Calculated properties

HSE06 on r²SCAN geometries run on GaAlAs₂:Be (P-4m2, [Be] = 6.8×10²⁰ cm⁻³, 6.25% of Al sites), ordered alloy, neutral dopants in a periodic supercell, undoped r2SCAN lattice parameters, without SOC (remark: not checked against measurements) finished: number of mobile holes per impurity atom = 1, calculated undoped host band gap = 1.825 eV
optB88-vdW//rev-vdW-DF2 run on adsorbed CHNH splitting into adsorbed CH and NH on the η2-CuAl(001) slab (Al/Cu-terminated, axes b < c < a) (remark: not checked against measurements) finished: ΔrE for separately adsorbed species = 0.04 eV
DFT-r2SCAN run on amorphous Ga-Zn oxide (Ga:Zn = 1:2), O atom (neighbours Ga at 1.88 Å (which has 4 O), Zn at 1.98 Å (4 O), Zn at 2.00 Å (4 O), Zn at 2.04 Å (4 O)), defect-free, quenched sample 6 (remark: not checked against measurements; a learned potential made the glass) finished: O 1s BE shift (initial state only) vs. mean O BE of the defect-free film = 0.89 eV
DD-PBE0 on HSE06 geometries run on rutile SnO2 [P42/mnm], N on O's site next to N on O's site, charge +2, spin 1, about C1 symmetry, nucleus: Sn with 5 O at 2.00 to 2.06 Å and 1 N at 2.26 Å, 3.17 Å from the atom with the most spin (remark: the isotropic part lacks core polarization) finished: a_iso(¹¹⁹Sn) = -282 MHz, A_dip(¹¹⁹Sn) (A∥ = A_iso + 2A_dip) = -18.4 MHz
r²SCAN with semicore states run on amorphous In-Ga oxide (In:Ga = 1:1), In atom (bonded to 6 O at 2.05 to 2.35 Å), defect-free, quenched sample 6 (remark: such values missed their lab check, which had only other elements; a learned potential made the glass) finished: ¹¹⁵In quadrupolar coupling constant C_Q = 300 MHz
DFT-r2SCAN run on hafnium silicide HfSi₂ [Cmcm], C49-type, c < a < b, uniaxial tensile stress along [001], other stress components zero (remark: not checked against measurements; approximate; only a few wavevectors were tested) finished: ideal strength (true stress, limited by phonon instability) = 18.3 GPa, relative elongation ΔL/L0 at the first loss of stability = 10.7 %
r²SCAN+rVV10 run on cluster of 5 Cu atoms on the bare RuO₂(110) surface, most favorable adsorption geometry found, cluster unreacted with the surface (remark: this method missed its lab check; the slab's magnetism may be an artefact) finished: cluster binding energy per atom vs. separated adatoms on the surface (positive = bound) = 0.84 eV, detachment energy of one atom to an isolated adatom = 1.09 eV
r²SCAN+rVV10//rev-vdW-DF2 run on reaction Cu(hfac)2* + O* → Cu(hfac)* + CF3C(O)2CHC(CF3)O* on Cu(111), hfac: hexafluoroacetylacetonate (remark: the same calculation in rev-vdW-DF2 missed its lab check; only an estimate, as no saddle converged) finished: transition-state energy relative to the separately adsorbed reactants = 0.52 eV
DFT-r2SCAN run on Hf₀.₅Zr₀.₅O₂ in space group Pca2₁ (No. 29), (101)-oriented film at -2% biaxial strain, single Hf₁₆Zr₁₆O₆₄ special quasirandom structure, lowest unconstrained polarization-switching path found for 32 formula units (remark: not checked against measurements) finished: polarization switching barrier = 23.8 meV per formula unit
r²SCAN+rVV10 run on bare Mo(110) surface, band of the rock of CH3 bonded to Mo and Si (the 3rd highest in wavenumber of 3 such; one mode per cell) at the reacting site before the step Cl* + SiMe3* → SiMe3Cl (earlier: SiMe3Cl dissociates at its bond to Cl), computational cell 1.1 nm² in area (remark: such values missed their lab check in r2SCAN+rVV10) finished: harmonic normal-mode frequency = 709 1/cm, harmonic wavenumber ν̃ of the deuterated analogue (D instead of H) = 536 1/cm
RPBE on rescaled r²SCAN geometries run on niobium silicide NbSi₂ [P6₂22], freestanding 2.2 nm thick membrane with (0001) surface orientation, made, 10-layer slab (remark: not checked against measurements) finished: energy ΔE above the bulk crystalline phase (T = 0 K) = 0.178 eV/atom, energy relative to bulk, normalised to the nominal surface area (T = 0 K) = 2.10 J/m^2
HSE06+D3(BJ) run on vacant oxygen site near the boundary between (001)-oriented SnO and its amorphous Al₂O₃ overlayer, z = 1.5 Å into a-Al₂O₃ (z = 0 at interface 2), bonding neighbors: 3 Al (remark: one site in one model; one charge is only metastable; a lower structure may be missing; this method missed its lab check; includes rebonding) finished: vertical transition level relative to the valence band maximum of SnO, q = +2 → +1 = 0.84 eV, ionic relaxation energy in charge state +1 after a vertical transition from charge state +2 = 1.14 eV, configuration-coordinate difference ΔQ between the +2 and +1 charge states = 5.7 amu^½ Å
PBEsol on HSE06 geometries run on zinc-blende GaP [F4̄3m], nitrogen–vacancy defect pair (NP–VGa), charge -2, spin 1/2, about C1 symmetry, nucleus: P with 3 Ga at 2.33 to 2.37 Å, 3.44 Å from the atom with the most spin finished: N↑ − N↓ in the atom's Voronoi cell = 0.233 electrons
RPBE//rev-vdW-DF2 run on surface reaction H₂O₂_ads → OOH_ads + H_ads on Ir(111) with 2.9 × 10¹⁴ cm⁻² of preadsorbed PF₃, slab area 1.03 × 10⁻¹⁴ cm² per cell (remark: any barrier to entering the layer is left out; a reactant or product has no intact minimum; further bonds break past the saddle) finished: saddle-point energy with respect to the gaseous reactant = 0.72 eV
DD-r²SCAN run on o-HfO₂ [Pca2₁], zirconium substituting for hafnium (ZrHf), overall spin moment 0 μB when the defect charge is 0, 1 μB when it is -1 finished: configuration-coordinate difference ΔQ between the q = 0 and q = -1 equilibrium geometries = 1.89 amu^½ Å, peak atomic displacement for the 0/-1 charge-state pair = 0.18 angstrom
DFT (LDA) run on perovskite NaTaO3, (001) film at +2% biaxial strain, space group Amm2, pseudocubic axes a ≤ b (remark: not checked against measurements; the cell is polar, so this may be a frozen ferroelectric's response; its symmetry isn't settled; the soft mode is very sensitive to the pseudopotentials) finished: ionic polarization P_ion (nominal charges) = 8.3 μC/cm2
detailed balance with unit sticking on rev-vdW-DF2 run on Ti(CH₃)Cl₃ adsorbed on the Al-terminated Al₃Ti(110) surface (remark: this method missed its lab check on binding energies) finished: log₁₀ of the desorption rate coefficient in s⁻¹ at 200 °C = -4.4, log₁₀ of the desorption rate coefficient in s⁻¹ at 300 °C = -0.4, log₁₀ of the desorption rate coefficient in s⁻¹ at 400 °C = 2.3
PBEsol ΔSCF on r²SCAN+rVV10 geometries run on clean (101)-oriented anatase-type TiO₂ surface, surface Ti atom (bonded to 5 O, and to F of the adsorbate; 0.7 Å below the adsorbate-free surface's top heavy atom) beside intact adsorbed XeF2, coverage = 0.86/nm2 (remark: its lab check passed, but had no case like this; its calibration, in a metal, may not carry over; at best metastable, as a reacted form is lower; less sure for a transition metal in a compound) finished: Ti 2p3/2 core ionization energy (relative to the vacuum level of the surface with no adsorbate, calibrated using one experimental peak) = 463.05 eV
PBEsol on HSE06 geometries run on β-Ga₂O₃ [C2/m], titanium substituting for gallium (TiGa), charge 0, spin 1/2, on the Ga site with 6 O at a mean 2.00 Å, about Cs symmetry, nucleus: O with 3 Ga at 1.86 to 2.05 Å and 1 Ti at 2.14 Å, 2.14 Å from the atom with the most spin, mean of 2 alike finished: isotropic ¹⁷O HFCC = -7.56 MHz, anisotropic ¹⁷O hyperfine coupling constant b (A∥ = a + 2b) = -0.99 MHz, CQ(¹⁷O) = -2.65 MHz, N↑ − N↓ in the atom's Voronoi cell = 0.014 electrons
DFT-r2SCAN run on low-density non-crystalline InGaZnO₄ (mass density 5.53 g/cm³), O atom (bonded to 2 In and 1 Ga; 3.78 Å from the defect) at an O vacancy with one H 2.5 Å away (charge -1; as H on metal; the missing O was bonded to 4 In; the metals nearest to the vacant site are In at 1.9 Å, In at 2.0 Å, In at 2.5 Å, In at 2.7 Å and Ga at 3.6 Å) (remark: not checked against measurements; a learned potential made the glass; metals trap two of the electrons, and in HSE06 such forms are almost never as stable as charge +1; includes a lasting rearrangement of the glass; without the cell's charged background, about 0.2 eV higher per unit of positive charge; with the core hole its sign may differ) finished: O 1s BE shift (initial state only) vs. mean O BE of the defect-free film = -0.10 eV, O 1s binding energy shift in the initial-state approximation, relative to the same atom without the defect = -0.49 eV
DFT-r2SCAN run on c-In₂O₃, carbon–hydrogen defect pair (C_O–Hᵢ), overall spin moment 1 μB when the defect charge is 0, 0 μB when it is -1 (remark: one charge is never the lowest (negative U); the carrier changes its orbital on the way; the host also self-traps holes; such barriers missed their lab check, and real ones can be far lower) finished: hole capture barrier from Marcus theory (initial charge state -1) = 0.23 eV
r²SCAN molecular dynamics run on amorphous Al₂O₃ bearing F, in a rearranged configuration, one impact of a neutral 25 eV H atom, polar angle 0°, aim 0.1 Å from highest Al, trajectory clearing F at 1.3 Å above the top by 0.84 Å and Al at the top by 0.10 Å, T_slab = 0 K, depth origin at the host's highest atom, positive downward (remark: one trajectory, not a mean; a learned potential made the glass) finished: projectile depth at 0.1 fs = -4.03 angstrom, projectile depth at 1 fs = -3.40 angstrom, projectile depth at 2 fs = -2.77 angstrom, projectile depth at 2.9 fs = -2.15 angstrom, projectile depth at 3.8 fs = -1.53 angstrom, projectile depth at 4.9 fs = -0.87 angstrom
TASK run on C on O's site with added H near the interface of amorphous SiO2 on amorphous InGaZnO4, 4.0 Å into the amorphous InGaZnO4 from interface 1 (remark: one site in one model; a metastable level in HSE06; the glass itself may hold the carrier; the passivant doesn't stay bonded at the defect; includes a wider rearrangement of the stack; an unsure charge correction; its depth differs with its charge; the same calculation in HSE06 missed its lab check) finished: +6/+5 trap level above the valence band edge of amorphous InGaZnO₄ = 0.11 eV
LAK on r²SCAN geometries run on non-crystalline In-Ga oxide of metal composition In:Ga = 3:1, In atom (neighbours O at 2.06, 2.08, 2.09, 2.16 and 2.19 Å; nearest metal In at 3.13 Å; 2.45 Å from the defect) at an O vacancy (charge +2; the missing O was bonded to 3 In; nearest metals In at 2.4 Å, In at 2.6 Å, In at 2.8 Å, In at 2.8 Å and Ga at 2.9 Å) (remark: such values missed their lab check, which had only other elements; a learned potential made the glass) finished: ¹¹⁵In quadrupolar coupling constant C_Q = 220 MHz, asymmetry parameter η of the electric field gradient tensor = 0.62
r²SCAN+rVV10 run on a single C adatom on bare NiSi(010), in the setting Pnma, whose b is the shortest axis (remark: this method missed its lab check on barriers; a lower route may have been missed; the thin slab distorts; the surface is metastable, as it has a lower form) finished: second-lowest directional hopping barrier for surface diffusion = 1.974 eV
HSE06 + one-dimensional multiphonon theory run on ZnTe [F-43m], vacancy of Te, net spin 0 μB at charge +2 and 1 μB at charge +1 (remark: one charge is never the lowest (negative U); one vibration describes it poorly; from an extrapolated curve; near or past the s-wave limit, so it only shows fast capture; such values missed their lab check badly, and real capture can be far faster) finished: electron capture cross section by direct multiphonon emission at room temperature for the defect in charge state +2 = 3e-12 cm², electron capture cross section by direct multiphonon emission at 150 K for the defect in charge state +2 = 5.3e-12 cm², electron capture cross section by direct multiphonon emission at 450 K for the defect in charge state +2 = 1.9e-12 cm², nonradiative electron capture coefficient at room temperature, direct multiphonon emission, for a center initially in charge state +2 = 0.00010 cm³/s, local Arrhenius activation energy of the electron-capture cross-section σn at about 300 K, trap charge +2 before capture = -0.03 eV
RPBE//rev-vdW-DF2 run on reaction Ni(tmeda)Cl2(g) + 3 SiH3N(CH3)2(g) → NiSi2(s) + tmeda(g) + 3 CH3NCH2(g) + SiCl2(g) + 6 H2(g), tmeda: tetramethylethylenediamine (remark: this method missed its lab check, putting depositions too far uphill) finished: electronic reaction energy ΔEr = 2.85 eV, Gibbs free energy of reaction at 200 °C and 1 bar partial pressure of each gas = -2.41 eV, Gibbs free energy of reaction at 300 °C and 1 bar partial pressure of each gas = -3.32 eV, Gibbs free energy of reaction at 400 °C and 1 bar partial pressure of each gas = -4.25 eV
a mean-field microkinetic model on r²SCAN+rVV10//rev-vdW-DF2 (worse than guessing on published processes) run on thermal ALD of CuAl2 on Al/Cu-terminated θ-CuAl2(101) from Cu(hfac)(vtms), then Al(N(CH3)2)3, then H2, doses: 10 Pa for 2 s then 100 Pa for 10 s then 100 Pa for 10 s, with 5 s purges, hfac: hexafluoroacetylacetonate, vtms: vinyltrimethylsilane, SiC5H12 (remark: this model missed its lab check; the precursor already loosens a ligand as it lands; the model has no sink for the precursor's carbon, so any that stays limits growth; saturation is unsure, as dense layers rebuild the surface; no growth of CuAl2, with solid C favoured; that may be false, as this functional puts deposition too far uphill) finished: net Al gain per ALD cycle at a substrate temperature of 200 °C = 0.00 atoms/nm², net Cu gain per ALD cycle at a substrate temperature of 200 °C = 0.00 atoms/nm²
DFT-r2SCAN run on gallium arsenide GaAs [F4̄3m], As vacancy at the As-core Lomer dislocation, Burgers vector 1/2⟨110⟩, line along ⟨110⟩, glide plane (001), core structure: 5/7 ring, one defect per 16.0 Å of line (remark: this method missed its lab check in Si; includes the potential of a charged line, which depends on the cell; the crystal between the cell's cores is strongly sheared) finished: Eb to the dislocation (q = +1, Eb > 0 attractive) = 1.35 eV, Eb to the dislocation (q = -1, Eb > 0 attractive) = 1.92 eV
r²SCAN on HSE06 geometries run on Si-I, gallium–selenium defect pair (GaSi–SeSi), charge 0, spin 1/2, about C3v symmetry, nucleus: Si with 3 Si at 2.34 Å and 1 Se at 2.49 Å, with the most spin, mean of 3 alike (remark: probably depends on the cell's size) finished: N↑ − N↓ in the atom's Voronoi cell = 0.112 electrons
r²SCAN+rVV10 run on clean wurtzite ZnO(101̄0), surface Zn atom (bonded to 2 O, and to 2 F of the adsorbate; 0.1 Å below the adsorbate-free surface's top heavy atom) beside reacted MoF6 (split into F5MoO (with O from the slab, on Zn) and F (on Zn)), coverage = 0.75/nm2 (remark: other products may be lower) finished: minimum Zn–O bond length = 1.89 angstrom, distance from Zn to its farthest bonded O neighbor = 1.91 angstrom, shortest Zn–F bond length to the adsorbate = 1.94 angstrom, d_max(Zn–F_ads) = 2.05 angstrom
DFT-HSE06 run on diamond-cubic Ge, aluminum–nitrogen defect pair (AlGe–NGe), at the measured lattice, charge -1, spin 1/2, about Cs symmetry, nucleus: N with 1 Al at 1.90 Å and 2 Ge at 1.94 to 1.95 Å, part of the defect, 2.87 Å from the atom with the most spin (remark: this charge is never the stable one) finished: ¹⁴N isotropic hyperfine coupling constant = 52.7 MHz, ¹⁴N dipolar HFCC A_dip (A∥ = A_iso + 2A_dip) = 5.72 MHz, N↑ − N↓ in the atom's Voronoi cell = 0.137 electrons, l = 0 projected spin population in the atom's PAW sphere = 0.018 electrons, local p-channel spin population (PAW-sphere projection) = 0.081 electrons